DFT results

| Compound | Space group | Case | Theory | Result | expt. |
|---|---|---|---|---|---|
| PoBiBr | P3m1, no. 156 | +1% uniaxial strain along [11-20] | HSE06+D3 | lattice parameter a 4.349 Å; cell parameter along the c axis 6.568 Å; ρ 7.638 g/cm³; average distance from each atom to its closest neighbor 3.097 Å; shortest Bi–X distance (X in the first shell) 3.080 Å; d_max from Bi to its first coordination shell 3.133 Å | - |
| Zr2PdSi2 | Immm | +3% uniaxial strain along [010] | DFT-r2SCAN | lattice parameter a 3.768 Å; lattice constant b 5.569 Å; cell parameter along the c axis 8.209 Å; ρ 6.652 g/cm³; average distance from each atom to its closest neighbor 2.573 Å; shortest Pd–X distance (X in the first shell) 2.460 Å | - |
| GaAlP₂ | P3m1, no. 156 | -1% biaxial strain in the (0001) plane | DFT-PBEsol | lattice parameter a 3.808 Å; cell parameter along the c axis 6.363 Å; ρ 3.298 g/cm³; average distance from each atom to its closest neighbor 2.344 Å; shortest Ga–X distance (X in the first shell) 2.344 Å; d_max from Ga to its first coordination shell 2.359 Å | - |
| Pt₂Co₅Cu | Cmmm, no. 65 | - | DFT-PBEsol | lattice parameter a 5.091 Å; lattice constant b 7.290 Å; cell parameter along the c axis 5.090 Å; ρ 13.16 g/cm³; average distance from each atom to its closest neighbor 2.516 Å | - |
| Au6In | R-3 | at 5 GPa | DFT-r2SCAN | lattice parameter a 12.22 Å; cell parameter along the c axis 2.858 Å; average distance from each atom to its closest neighbor 2.813 Å; ⟨d⟩ from the In site to its 8 NNs 2.874 Å | - |
| MgVN₂ | R3̄m, no. 166 | spins ferromagnetic | DFT-PBEsol | lattice parameter a 2.888 Å; cell parameter along the c axis 14.97 Å; ρ 4.757 g/cm³; average distance from each atom to its closest neighbor 2.055 Å | - |
| CrV2WN4 | P-6m2 | -3% uniaxial strain along [0001] | DFT-r2SCAN | lattice parameter a 2.794 Å; cell parameter along the c axis 10.35 Å; ρ 9.345 g/cm³; average distance from each atom to its closest neighbor 2.057 Å; shortest V–X distance (X in the first shell) 2.032 Å; d_max from V to its first coordination shell 2.086 Å | - |
| CdZnO2 | I41/amd | at 10 GPa | DFT-r2SCAN | lattice parameter a 4.484 Å; cell parameter along the c axis 8.723 Å; ρ 7.945 g/cm³; average distance from each atom to its closest neighbor 2.069 Å; shortest O–X distance (X in the first shell) 2.009 Å; d_max from O to its first coordination shell 2.352 Å | - |
| Mg₃Cu₂Zn₂P₄ | P3̄m1, no. 164 | -0.8% uniaxial strain along [11-20] | DFT-r2SCAN | lattice parameter a 3.913 Å; cell parameter along the c axis 13.50 Å; ρ 4.243 g/cm³; average distance from each atom to its closest neighbor 2.445 Å; shortest Zn–X distance (X in the first shell) 2.387 Å; d_max from Zn to its first coordination shell 2.852 Å | - |
| rhodium | R3̄m, no. 166 | at 6 GPa | DFT-r2SCAN | lattice parameter a 2.675 Å; cell parameter along the c axis 19.64 Å; ρ 12.63 g/cm³; average distance from each atom to its closest neighbor 2.664 Å; shortest Rh–X distance (X in the first shell) 2.664 Å; d_max from Rh to its first coordination shell 2.692 Å | Rh (fcc, Fm-3m) at ambient pressure: density 12.4 g/cm³ (293 K) |
| FeCo₂PtN | P4/mmm, no. 123 | +1% biaxial strain in the (001) plane | DFT-PBEsol | lattice parameter a 3.776 Å; cell parameter along the c axis 3.792 Å; ρ 11.76 g/cm³; average distance from each atom to its closest neighbor 2.046 Å; shortest Fe–X distance (X in the first shell) 1.896 Å; d_max from Fe to its first coordination shell 1.896 Å | - |
| Sc₅In₄Ge | P4/mmm, no. 123 | +3% biaxial strain in the (110) plane | DFT-r2SCAN | lattice parameter a 3.218 Å; cell parameter along the c axis 21.65 Å; ρ 5.613 g/cm³; average distance from each atom to its closest neighbor 3.060 Å; shortest Ge–X distance (X in the first shell) 2.875 Å; d_max from Ge to its first coordination shell 3.218 Å | - |